compound  space group  case  method  result
V-Pt compound VPt8  -  slab cut parallel to the (110) plane, ~12 Å thick, outermost Pt replaced by Au  PBEsol  density of states within about 0.2 eV of the Fermi energy 0.816 states/eV per atom
trigonal W3MoS6Te2  P3m1  neutral S vacancy (site 2 of 6), pure-element reservoirs, 36-atom supercell  r2SCAN+rVV10  formation energy 3.87 eV
monoclinic ZrSiGe  Pm  -  HISS  cell volume per atom 17.2 Å³/atom
tetragonal Zr-Pt-Pd compound ZrPtPd2  P4/mmm  -  r2SCAN  cell volume per atom 16.1 Å³/atom